Formula	Symmetry	Functional	Theoretical bandgap [eV]
Mg3PdGa	Pmmn, #59	rev-vdW-DF2	0.00